DFT results

Co2 In1 Sb1 [P-6m2] by SevenNet-0 (machine-learned potential) (remark: doubtful: it relaxed to a cell whose proportions differ from the given one's by over 8%; without LO-TO splitting) -> maximum zone-center phonon frequency (no LO-TO splitting) 196 1/cm